orthorhombic Ni6SiAs [Cmcm] by DFT (r2SCAN) -> theoretical density 8.76 g/cc, energy relative to competing phases 36 meV atom⁻¹, atomization energy per atom 4.71 eV atom⁻¹, Fermi-level density of states 0.51 per eV per atom
orthorhombic TlGaCl4 [Pnma] by DFT (r2SCAN) -> theoretical density 3.84 g/cc, energy relative to competing phases -76 meV atom⁻¹, atomization energy per atom 3.05 eV atom⁻¹
V3TcB4 [Pmm2] by DFT (r2SCAN) -> theoretical density 6.67 g/cc, energy relative to competing phases -3 meV atom⁻¹, atomization energy per atom 6.43 eV atom⁻¹, Fermi-level density of states 0.44 per eV per atom
cubic TaW [Fd-3m] by DFT (r2SCAN) -> theoretical density 18.10 g/cc, energy relative to competing phases 39 meV atom⁻¹, atomization energy per atom 8.01 eV atom⁻¹, Fermi-level density of states 0.73 per eV per atom
hexagonal Sr7Pt3 [P6_3mc] by DFT (r2SCAN) -> theoretical density 5.69 g/cc, energy relative to competing phases 26 meV atom⁻¹, atomization energy per atom 3.60 eV atom⁻¹, Fermi-level density of states 0.44 per eV per atom
cubic CrSBr [F-43m] by DFT (r2SCAN) -> theoretical density 4.02 g/cc, energy relative to competing phases 37 meV atom⁻¹, atomization energy per atom 3.63 eV atom⁻¹; vs observed: CrSBr (Pmmn): density = 4.148 g/cm³ (single crystal, 100 K, single-crystal XRD)
cubic CoAsS [P2_13] by DFT (r2SCAN) -> theoretical density 6.41 g/cc, energy relative to competing phases 12 meV atom⁻¹, atomization energy per atom 3.97 eV atom⁻¹; vs observed: density = 6330 kg/m³ (cobaltite)
cubic TaMo3 [Pm-3n] by DFT (r2SCAN) -> theoretical density 11.81 g/cc, energy relative to competing phases 218 meV atom⁻¹, atomization energy per atom 6.11 eV atom⁻¹, Fermi-level density of states 0.76 per eV per atom
tetragonal Ta2Si [I4/mcm] by DFT (r2SCAN) -> theoretical density 13.49 g/cc, energy relative to competing phases -4 meV atom⁻¹, atomization energy per atom 7.47 eV atom⁻¹, Fermi-level density of states 0.47 per eV per atom; vs observed: density = 13.5 g/cm³ (C16, calculated from lattice constants)
tetragonal Mg4Ag3 [I4/mmm] by DFT (r2SCAN) -> theoretical density 5.36 g/cc, energy relative to competing phases 2 meV atom⁻¹, atomization energy per atom 2.39 eV atom⁻¹, Fermi-level density of states 0.27 per eV per atom
orthorhombic LaGaTe2 [Pmc2_1] by hybrid DFT (HSE06) -> theoretical density 6.13 g/cc, energy relative to competing phases 61 meV atom⁻¹
monoclinic Ga2Te3 [Cc] by DFT (r2SCAN) -> theoretical density 5.41 g/cc, energy relative to competing phases -3 meV atom⁻¹, atomization energy per atom 2.90 eV atom⁻¹; vs observed: Ga2Te3 (F-43m): cohesive energy = 3.04 eV per atom (heats of formation); Ga2Te3 (cubic, F-43m): density = 5.57 g/cm³ (298 K)
monoclinic SiSeS [P2_1/c] by optB86b-vdW -> theoretical density 3.09 g/cc, energy relative to competing phases 7 meV atom⁻¹; vs observed: SiSeS (phase not stated): density = 2.67 g/cm³ (orthorhombic, shock-synthesised, X-ray density)
cubic CaRh3C [Pm-3m] by DFT (r2SCAN) -> theoretical density 8.49 g/cc, energy relative to competing phases -21 meV atom⁻¹, atomization energy per atom 5.48 eV atom⁻¹, Fermi-level density of states 0.71 per eV per atom
rhombohedral Ce3VO6 [R-3] by DFT (r2SCAN) -> theoretical density 6.27 g/cc, energy relative to competing phases 56 meV atom⁻¹, atomization energy per atom 6.77 eV atom⁻¹
orthorhombic Sc4CoGe8 [Pmm2] by DFT (r2SCAN) -> theoretical density 5.90 g/cc, energy relative to competing phases 39 meV atom⁻¹, atomization energy per atom 4.53 eV atom⁻¹, Fermi-level density of states 0.41 per eV per atom
hexagonal ZrPt3 by DFT (r2SCAN) -> theoretical density 17.25 g/cc, energy relative to competing phases -139 meV atom⁻¹, atomization energy per atom 6.80 eV atom⁻¹, Fermi-level density of states 0.11 per eV per atom
monoclinic Bi(TeO3)I [P2_1/c] by r2SCAN+rVV10 -> theoretical density 6.81 g/cc, energy relative to competing phases -5 meV atom⁻¹, atomization energy per atom 3.62 eV atom⁻¹
cubic Lu2AgHg [Fm-3m] by r2SCAN+rVV10 -> theoretical density 12.15 g/cc, energy relative to competing phases -1 meV atom⁻¹, atomization energy per atom 3.71 eV atom⁻¹, Fermi-level density of states 0.60 per eV per atom
monoclinic WAs2 [C2/m] by DFT (r2SCAN) -> theoretical density 10.86 g/cc, energy relative to competing phases 17 meV atom⁻¹, atomization energy per atom 4.63 eV atom⁻¹, Fermi-level density of states 0.35 per eV per atom
trigonal CaMgZnAs2 [P3m1] by DFT (r2SCAN) -> theoretical density 4.23 g/cc, energy relative to competing phases -2 meV atom⁻¹, atomization energy per atom 3.18 eV atom⁻¹
orthorhombic RaAl4O7 [Pnma] by DFT (r2SCAN) -> theoretical density 4.49 g/cc, energy relative to competing phases 19 meV atom⁻¹, atomization energy per atom 6.26 eV atom⁻¹
zinc-blende GeSi [F-43m] by DFT (r2SCAN) -> theoretical density 3.92 g/cc, energy relative to competing phases 12 meV atom⁻¹
tetragonal Zn2GeS4 [I-4] by r2SCAN+rVV10 -> theoretical density 3.88 g/cc, energy relative to competing phases 10 meV atom⁻¹, atomization energy per atom 3.54 eV atom⁻¹